WC gives Cu21Si2Ge (space group Immm) (remark: doubtful: it includes the strain energy of another functional's geometry) a ΔH_mix relative to Cu7Si (Fm-3m) and Cu7Ge (Fm-3m) of -0.386 meV atom⁻¹.
vdW-DF2 predicts that Cu21SiGe2 (space group Immm) (remark: doubtful: it includes the strain energy of another functional's geometry) has a ΔH_mix relative to Cu7Si (Fm-3m) and Cu7Ge (Fm-3m) of -0.381 meV atom⁻¹.